DFT results

AuAlSeS in Cm | SG4 (remark: doubtful) | electron effective mass 0.30 m_e
Y2PdGe2 in P4/mbm | PET-MAD-S 1.6 (machine-learned potential) | formation energy -0.99 eV/atom